Simulation summary

According to PBEsol+U, P substituting for O in spinel GeCu2O4 (I41/amd) (1 in 16) (remark: doubtful: the moment doesn't fit the electron count, so bands are partly filled on this k-mesh) has a net spin moment of the cell of 0.655 μB and a largest spin moment on one atom of 0.683 μB.